Formula	System	Method	Remark	Zn 1s binding energy shift in the initial-state approximation, relative to the Zn mean in the pristine film [eV]	Initial-state chemical shift of the Zn 1s XPS binding energy from the same atom's defect-free value [eV]
amorphous InGaZnO4	Zn atom (with a share of the trapped electrons; neighbours O at 1.87 and 2.07 Å; H at 2.20 Å; nearest metal Ga at 2.32 Å; 1.87 Å from the defect) at an O vacancy holding one H (charge -1; as H on metal; the missing O was bonded to 1 Ga and 2 Zn; nearest metals Zn at 1.9 Å, Ga at 2.0 Å, Zn at 2.1 Å, Ga at 2.6 Å and Zn at 2.9 Å)	r2SCAN	not checked against measurements; a learned potential made the glass; metals trap two of the electrons, and in HSE06 such forms are almost never as stable as charge +1; includes a lasting rearrangement of the glass; without the cell's charged background, about 0.2 eV higher per unit of positive charge; with the core hole its sign may differ	1.21	0.40